Computed values

* bare (10-10)-oriented β-Si3N4 surface, Cl atom (in Cl2Hf; bonded to Hf) of reacted HfCl4 (split into Cl2Hf (on N and Si) and 2 × Cl (on Si)), coverage = 0.76/nm2: r2SCAN ΔSCF on r2SCAN+rVV10 geometries (remark: its lab check passed, but had no case like this; other products may be lower) Cl 2p3/2 BE (vs. E_vac of the adsorbate-free surface, one-point calibration to experiment) 205.09 eV
* bare RuAl(110), Cl atom (in Cl2Si; bonded to Si; one of 2 alike) of reacted SiHCl3 (split into Cl2Si (on Ru), H (on Ru) and Cl (on Al and Ru)), coverage 1.00 per nm²: PBEsol ΔSCF on r2SCAN+rVV10 geometries (remark: its lab check passed, but had no case like this; other products may be lower) BE(Cl 2p3/2) relative to the Fermi edge with single-line experimental calibration 198.60 eV
* TiSi2(001) (Strukturbericht C54, clean surface), Cl atom (in Cl2HSi; bonded to Si, and to Ti of the surface; one of 2 alike) of reacted SiHCl3 (split into Cl2HSi (on Si and Ti) and Cl (on Ti)), coverage = 0.64/nm2: RPBE ΔSCF on r2SCAN+rVV10 geometries (remark: its lab check passed, but had no case like this; the thin slab distorts; the surface is metastable, as it has a lower form; other products may be lower) BE(Cl 2p3/2) relative to the Fermi edge with single-line experimental calibration 200.14 eV
* clean Ir(111), Cl atom (bonded to 3 Ir of the surface) of reacted InCl3 (split into Cl2In (on Ir) and Cl (on Ir)), coverage = 0.98/nm2: r2SCAN ΔSCF on r2SCAN+rVV10 geometries (remark: its lab check passed, but had no case like this; other products may be lower) BE(Cl 2p3/2) relative to the Fermi edge with single-line experimental calibration 198.73 eV
* clean Ru(0001), Cl atom (in Cl3Si; bonded to Si) of reacted SiCl4 (split into Cl3Si (on Ru) and Cl (on Ru)), coverage = 0.99/nm2: r2SCAN ΔSCF on r2SCAN+rVV10 geometries (remark: its lab check passed, but had no case like this; other products may be lower) BE(Cl 2p3/2) relative to the Fermi edge with single-line experimental calibration 199.09 eV
* bare monoclinic HfO2(-111), Cl atom (bonded to Hf of the surface) of reacted Si2Cl6 (split into Cl4Si2 (on Hf and O) and 2 × Cl (on Hf)), coverage 0.76 per nm²: r2SCAN ΔSCF on r2SCAN+rVV10 geometries (remark: its lab check passed, but had no case like this; other products may be lower) Cl 2p3/2 BE (vs. E_vac of the adsorbate-free surface, one-point calibration to experiment) 203.09 eV
* OH-terminated amorphous Al2O3 (7.2 OH nm⁻²), Cl atom (in C2H6ClSi; bonded to Si) of reacted SiMe2Cl2 (split into C2H6ClSi (on O) and Cl (with no bond to the surface)), coverage = 0.90/nm2: HSE06 ΔSCF on r2SCAN+rVV10 geometries (remark: its lab check passed, but had no case like this; one small patch, and a learned potential made the glass; the surface is metastable, as it has a lower form; other products may be lower) Cl 2p3/2 BE (vs. E_vac of the adsorbate-free surface, one-point calibration to experiment) 204.93 eV
* clean Rh(111), Cl atom (bonded to 3 Rh of the surface) of reacted SiMe2Cl2 (split into C2H6ClSi (on Rh) and Cl (on Rh)), coverage = 1.01/nm2: PBEsol ΔSCF on r2SCAN+rVV10 geometries (remark: its lab check passed, but had no case like this; other products may be lower) BE(Cl 2p3/2) relative to the Fermi edge with single-line experimental calibration 198.78 eV